DFT results

* chalcopyrite CuGaTe2 (space group I-42d), Sc substituting for Ga, 1 in 8: r2SCAN meta-GGA unit-cell parameter a 6.055 Å, c-axis length 12.10 Å, average distance from the impurity site to the 4 nearest atoms 2.783 Å, per-atom volume change ΔV/V_0 1.452 %
* C8 Si7 Ti1 (space group P3m1, trigonal), N_C defect (site 4 of 8), N doping level: 4.17%: r2SCAN meta-GGA unit-cell parameter a 3.093 Å, c-axis length 20.51 Å, average distance from the impurity site to the 4 nearest atoms 1.918 Å, per-atom volume change ΔV/V_0 -0.365 %
* Pb2 Se1 Sn2 Te3 (space group P1, triclinic): DFT (PBEsol) unit-cell parameter a 4.440 Å, b lattice parameter 7.677 Å, c-axis length 7.707 Å
* CuAl2-type AgIn2, Co_In defect, 1/16 substitution: r2SCAN meta-GGA unit-cell parameter a 6.900 Å, c-axis length 5.620 Å, average distance from the impurity site to the 15 nearest atoms 3.383 Å, per-atom volume change ΔV/V_0 -0.844 %